- interstitial H near the interface of Al2O3 on As-terminated In0.5Ga0.5As(001), in In0.5Ga0.5As, 1.6 Å from interface 2 (lower As-terminated In0.5Ga0.5As(001) face/Al2O3), bonded to 1 As for q = +1 and 1 As for q = -1: HISS (remark: one site in one model; a metastable level in HSE06; the same calculation in HSE06 missed its lab check) transition level above valence band of In0.5Ga0.5As (+1/0) 0.75 eV